Computed values

formula  symmetry  method  computed offset of the smallest direct gap above the band gap in G0W0 with SOC [eV]
monoclinic TiSi2O6  C2/c, monoclinic  G0W0 from r²SCAN  0.03
cubic PbTiO3  -  G0W0 from r²SCAN (with r²SCAN's spin-orbit coupling added)  0.02